First-principles data

Q: What does r²SCAN give for monoclinic Cl13 Hf2 Rb5 [No. 12]?
A: The density is 3.17 g/cm³, the energy above competing phases is 28 meV/atom and the cohesive energy is 3.93 eV/atom.

Task: estimate the r²SCAN result for cubic Al1 Mg1 Pd2 [No. 225].
Answer: density 7.35 g/cm³, energy above competing phases -5 meV/atom and states at Fermi level 0.35 per eV per atom

Q: What does r²SCAN give for hexagonal Al1 O2 Pd1 [No. 194]?
A: The density is 6.63 g/cm³, the energy above competing phases is -11 meV/atom, the cohesive energy is 5.57 eV/atom and the states at Fermi level is 0.11 per eV per atom.

As measured, Zr0.5Ti0.5O2 (orthorhombic, Pbcn) has a density of 5.15 g/cm³ (theoretical density from unit cell).
Q: What does LDA give for orthorhombic ordered Zr0.5Ti0.5O2 [No. 29]?
A: The density is 5.44 g/cm³.